Calculated properties

Calculations on S on Si's site next to S on Si's site in diamond cubic Si (space group Fd-3m) (charge +1, spin 1/2, about D3d symmetry, nucleus: Si with 4 Si at 2.35 to 2.36 Å, 3.86 Å from the atom with the most spin, mean of 6 alike) with HSE06 (remark: probably depends on the cell's size; sensitive to the k-mesh; the isotropic part lacks core polarization) yield an eigenvalue of A(²⁹Si) closest to zero of -13.3 MHz, a median-magnitude eigenvalue of A(²⁹Si) of -13.4 MHz and a largest-magnitude principal component of A(²⁹Si) of -14.6 MHz.